Computed values

At the B2GP-PLYP-D3(BJ)//ωB97X-D3(BJ) level, gaseous MoF3Cl3 (name: trichlorotrifluoromolybdenum) (remark: not checked against measurements) shows an adiabatic ionization energy of 10.72 eV, a vertical electron affinity of 4.15 eV, an adiabatic electron affinity of 4.49 eV and an anion vertical detachment energy of 4.59 eV.
At the ωB97M-V//ωB97X-D3(BJ) level, gaseous C9H12 (SMILES CC1=C(C)C(C)=C(C)[C]1) (remark: not checked against measurements; a ground state's spin is unsure) shows an adiabatic ionization energy of 7.18 eV.